DFT results

At the r2SCAN meta-GGA level, a neutral vacancy on the Ga sublattice (site 4 of 7) in Ga<sub>7</sub>P<sub>6</sub>Sb [R3m, rhombohedral] (calculated in a cell of 42 atoms) shows an average outward relaxation of the first-neighbor shell around the defect of -0.094 Å and a largest atomic shift in the host crystal of 0.115 Å.